When one N$_2$ molecule on a defect-free, unsupported hexagonal SiO$_2$ bilayer membrane is calculated with HSE06-D3(BJ) on r²SCAN+rVV10 geometries (remark: r2SCAN+rVV10 missed its lab check on the few such cases measured), the adsorption energy (in its physisorption well, negative if bound) is -0.118 eV and the energy relative to the free gas (in its well within the opening) is 0.166 eV.

We ran CCSD(T)//ωB97X-D3(BJ) on the gas-phase ion-pair formation e⁻ + AsH2(NHtBu) → AsH2⁻ + NHtBu⁺ (rearranged) + e⁻ (remark: not checked against measurements) and found that its thermochemical threshold energy at 0 K is 6.34 eV.

When a regular In-O bond near the interface of amorphous Al2O3 on bixbyite In2O3(001) (0.6 Å into the bixbyite In2O3 from interface 2, total charge 0, reaction: In-O + H2O → In-OH + H-O) is calculated with RPBE (remark: one path at one site in one model; the reactants have a lower arrangement; not checked against measurements), the energy of the initial state relative to the neutral site alone and H2O in the gas is 1.62 eV.

When O-site N in amorphous In-Zn mixed oxide ([In]:[Zn] = 1:3) (charge +1, as N bonded to an O, with O bonded to Zn at 2.01 Å, Zn at 2.17 Å, In at 2.20 Å, and N bonded to Zn at 1.96 Å, Zn at 2.00 Å, Zn at 2.02 Å) is calculated with r2SCAN (remark: a learned potential made the glass), the O-N bond length is 1.555 Å, the highest harmonic wavenumber of the defect's atoms, with the host held is 729 cm-1, the Bader charge of that O is -0.92 e and the Bader charge of that N is -0.86 e.

When the aqueous cleavage of the Si-N bond of SiF3-NHSiH3 (a cluster model of silicon nitride) by water (helped by acetic acid) (3 extra explicit H2O, [etchant] = 1 M, associative pathway) is calculated with ωB97M-V/SMD//B3LYP-D4 (remark: this method missed its lab check; the change with temperature is unreliable; ωB97M-V's Si-N barriers are far below those from measured etch rates), the Gibbs energy barrier at 80 °C (largest rise from the reactants or any minimum reached first) is 36.7 kJ/mol and the log10 of the Eyring rate per bond in s⁻¹ (80 °C, 1 mol/L of etchant) is 7.4.

We ran rev-vdW-DF2 on Br_Ni in NiAl(110) (Al/Ni-terminated, site depth 0.2 Å) (relaxed Br position: off-site) (remark: this method missed its lab check on pure metals) and found that its substitution energy (Br taken from gaseous HBr minus ½ H2, Ni returned to ferromagnetic solid Ni) is -0.63 eV and its segregation energy (from the like site 4.2 Å deep, negative if this site is favored) is -5.36 eV.

When a Cl atom (in BCl2; bonded to B, and to Zn of the surface) of reacted BCl3 (split into BCl2 (on O and Zn) and Cl (on Ga)) on clean amorphous InGaZnO$_4$ surface (adsorbed at an areal density of 0.86/nm²) is calculated with PBEsol ΔSCF on r²SCAN+rVV10 geometries (remark: its lab check passed, but had no case like this; one small patch, and a learned potential made the glass; other products may be lower), the core-level Cl 2p3/2 binding energy (from the vacuum level of the adsorbate-free surface, calibrated to one measured line) is 205.93 eV.

We ran r²SCAN+rVV10 on normal Si-O bond near the interface of a-ZrO$_2$ on a-SiO$_2$ (1.4 Å into the amorphous SiO2 from interface 1, total charge 0, reaction: Si-O + H2 → Si-H + H-O) (remark: one path at one site in one model; not checked against measurements) and found that its forward barrier is 3.95 eV.

We ran transition-state theory on r²SCAN+rVV10 on the reaction [I]* + Hf(NMe2)4 → NMe2* + [I]Hf(NMe2)3 (Hf(NMe2)4 = tetrakis(dimethylamido)hafnium) at a full inhibitor layer of iodoethane (bound by EtI → C2H5* + I*; 2.7 per nm²) on clean (111) facet of Cu (1.48 nm² surface unit cell, gas-phase pressure of 10 Pa) (remark: not checked against measurements; from a constrained structure, not a true saddle; with estimated vibrations) and found that its log10 of the net rate per site in s⁻¹, ignoring competing reactions (150 °C) is -15.6, its log10 of the net rate per site in s⁻¹, ignoring competing reactions (250 °C) is -13.7 and its log10 of the net rate per site in s⁻¹, ignoring competing reactions (350 °C) is -12.3.

We ran HSE06 on a vacancy–hydrogen defect pair ($\mathrm{V_{Al}}$–$\mathrm{H_{i}}$) in theta-alumina (most stable geometry for each charge state) (remark: the supercell may bias an open shell's anisotropy; not checked against measurements) and found that its change in formation energy at a hydrostatic volume change of -1.5% (charge -1, Fermi level at the valence band top) is -56 meV, its change in formation energy at a hydrostatic volume change of +1.5% (charge -1, Fermi level at the valence band top) is 43 meV, its change in formation energy at -2% biaxial strain in the (001) plane (charge -1, Fermi level at the valence band top) is -362 meV, its change in formation energy at +2% biaxial strain in the (001) plane (charge -1, Fermi level at the valence band top) is 342 meV, its change in formation energy at -1% strain under uniaxial stress along [100] (charge -1, Fermi level at the valence band top) is -13 meV and its change in formation energy at +1% strain under uniaxial stress along [100] (charge -1, Fermi level at the valence band top) is 17 meV.

We ran LAK + Boltzmann transport with a constant mean free path on CaCoSi (P4/nmm, No. 129) (r²SCAN geometry) (remark: the same calculation in r2SCAN missed its lab check; without dispersion, so weakly bound layers or chains may lie too far apart) and found that its apparent carrier density from the size of the mean Hall coefficient at 295 K is 1.84 ×10²² cm⁻³ and its Hall mobility at 295 K per nm of mean free path is 2.03 cm²/(V s).

We ran transition-state theory on rev-vdW-DF2//r²SCAN+rVV10 on the reaction Ru(EtCp)2 → C14H17Ru* + H* (by C-H scission; Ru(EtCp)2 = bis(ethylcyclopentadienyl)ruthenium) at a full inhibitor layer of 3-hexyne (bound by hexyne → C6H9* + ½ H2; 3.4 per nm²) on clean (110) facet of W (1.48 nm² surface unit cell, gas-phase pressure of 10 Pa) (remark: not checked against measurements; an unconfirmed saddle; assumes that the H is carried off; with estimated vibrations) and found that its log10 of the net rate per site in s⁻¹, ignoring competing reactions (150 °C) is -15.2, its log10 of the net rate per site in s⁻¹, ignoring competing reactions (250 °C) is -12.7 and its log10 of the net rate per site in s⁻¹, ignoring competing reactions (350 °C) is -10.9.

When one H2O molecule in Si-rich a-SiN:H with 13 at.% H (Si$_{52}$N$_{56}$H$_{16}$ model) (lowest-energy interstitial site of one cell, centre 2.16 Å from the nearest pristine host atom, shortest contact with the host H···N 1.86 Å, static configuration) is calculated with r²SCAN+rVV10 (remark: the glass is a bond-switching model; for the intact gas, which may also react with the glass), the harmonic wavenumber of the guest with the glass held still (7th highest mode) is 230 cm-1, the harmonic wavenumber of the guest with the glass held still (8th highest mode) is 160 cm-1 and the harmonic wavenumber of the guest with the glass held still (9th highest mode) is 140 cm-1.

When W-substituted SrTiO$_3$ perovskite (1 W replacing Ti, 1 Sr vacancy, 4-f.u. cell) (lowest-energy config. found, stress = 0, SG P1, pseudocubic a ≤ b ≤ c) is calculated with r²SCAN+rVV10 (remark: not checked against measurements), the lattice constant a is 3.854 Å, the lattice constant b is 3.873 Å, the lattice constant c is 3.934 Å, the volume per formula unit is 58.73 Å³, the mean bond angle at the anions that join octahedra is 169.6 degrees and the largest deviation of a cell angle from 90° is 0.2 degrees.

We ran r²SCAN-D4//ωB97X-D3(BJ) on the gas-phase dissociative ionization e⁻ + Ir(EtCp)(C2H4) → Ir(EtCp) + C2H4⁺ + 2 e⁻ (remark: not checked against measurements) and found that its thermochemical threshold energy at 0 K is 13.21 eV.

When interstitial P in 3R-MoS2 (R3m) is calculated with r²SCAN+rVV10 (remark: this charge state isn't settled), the distance from the P atom to its nearest neighbour, S (charge 0) is 1.92 Å and the distance from the P atom to its nearest neighbour, S (charge -1) is 1.89 Å.

When a Sn atom (in C8H25N4Sn; bonded to 4 N, and to 2 O of the surface) of reacted Sn(NMe2)4 (turned into C8H25N4Sn (with H from the slab, on Hf and O)) on hydroxylated monoclinic HfO2(-111), with 2.3 terminal OH and 2.3 bridging OH per nm² (coverage 0.76 per nm²) is calculated with HSE06 ΔSCF on r²SCAN+rVV10 geometries (remark: its lab check passed, but had no case like this; its calibration, in a metal, may not carry over; other products may be lower), the core-level Sn 3d5/2 binding energy (from the vacuum level of the adsorbate-free surface, calibrated to one measured line) is 492.14 eV.

We ran r²SCAN + T-matrix and Boltzmann transport on aluminum on a lattice site in germanium (charge state -1, free-carrier scattering neglected) (remark: this method missed its lab check on dopants that give free carriers) and found that its threshold defect concentration (lowering the lattice thermal conductivity at 300 K by 10%) is 5.8e+19 cm⁻³ and its threshold defect concentration (lowering the lattice thermal conductivity at 300 K by 50%) is 8.9e+20 cm⁻³.

We ran HISS on O-site N in amorphous In-Zn mixed oxide ([In]:[Zn] = 5:1) (mean of the values at the individual sites) (remark: a learned potential made the glass; not checked against measurements, and a related check on crystals missed) and found that its transition level below conduction band (+1/-1) is 0.50 eV and its transition level above valence band (+1/-1) is 2.28 eV.

We ran r²SCAN on r²SCAN+rVV10 geometries on the reaction Si-CH3 + NH3 → Si-NH2 + CH4 of one molecule with one Si-CH3 bond in organosilicate glass (SiCOH) with CH3/Si = 1 (Si$_{22}$C$_{22}$O$_{33}$H$_{66}$ model) (one bond chosen for product stability, 1.84 Å long, coordination 3 O + 1 C at the attacked Si and 3 H + 1 Si at the leaving C, angles to the bond at that C 110°, 112°, 112°) (remark: not checked against measurements; the glass is a bond-switching model) and found that its energy of the molecule beside the bond before it reacts (relative to the free gas and the empty glass) is -0.11 eV.

We ran r²SCAN-D4/SMD//B3LYP-D4 with no outer waters and a literature proton hydration energy on the aqueous equilibrium [Ce(NH3)(H2O)8]⁴⁺ ⇌ [Ce(NH3)(OH)(H2O)7]³⁺ + H⁺ (remark: the same calculation in ωB97M-V/SMD missed its lab check; the method's mean absolute error on like measurements is 4.0 log units) and found that its pKa at 25 °C is -7.8.

We ran PBEsol on r²SCAN geometries on a surplus Cu atom in BPSG with three B and two P atoms per 14 Si atoms (electron chemical potential at midgap) (remark: not checked against measurements; the glass is a bond-switching model) and found that its most stable charge state is 1 e.

When an O atom (bonded to 4 In at 2.05 to 2.32 Å) in a-InGaZnO (In:Ga:Zn = 3:1:1) (defect-free, melt-quenched sample 1) is calculated with r2SCAN (remark: such values missed their lab check; a learned potential made the glass), the quadrupole coupling C_Q of ¹⁷O is 1.25 MHz and the field-gradient asymmetry η is 0.43.

We ran r2SCAN on Al-terminated C2/m CuAl(001) under a thin melt-quenched TiN layer (layer of 44 atoms per nm², mean of 2 samples, cut with its top layer 0.22 Å above the next (Al) layer, termination variant 1, 146 Å² surface cell, cell with β = 125°) (remark: not checked against measurements; a learned potential made the layer; the bare face reconstructs in this cell; so thin a layer can crystallize, which makes the result depend on the cell) and found that its fraction of reflected electrons that keep their in-plane wavevector is 0.36 and its fraction of electrons reflected into another band is 0.59.